Computed values

Pb3CdSn2Te4Se2 (Cmmm) was studied in PET-OMat-S (machine-learned potential) (remark: doubtful: the cell and its end members may not have kept one structure), where its enthalpy of mixing ΔH_mix from the Cmmm end members Pb3CdSn2Te6 and Pb3CdSn2Se6 equals 23.66 meV per atom.

Within PBEsol, Pb3CdSn2TeSe5 (Cmmm) (remark: doubtful: the cell and its end members may not have kept one structure) is found to have an enthalpy of mixing ΔH_mix from the Cmmm end members Pb3CdSn2Te6 and Pb3CdSn2Se6 of 11.42 meV per atom.